DFT results

Calculations on ordered In0.25Al0.75P in R3m with r2SCAN (remark: doubtful) yield a c-axis component of the lattice thermal conductivity tensor at 300 K of 15.95 W/m-K.